Simulation summary

Task: estimate the LDA (VWN) result for PtPd3 [I4/mmm] (remark: doubtful: it includes the strain energy of another functional's geometry).
Answer: E − E(Pm-3m) 6.24 meV/atom

Task: estimate the TM result for VZn3 [P6_3/mmc, no. 194] (remark: doubtful: it includes the strain energy of another functional's geometry).
Answer: E − E(Pm-3m) 81.21 meV/atom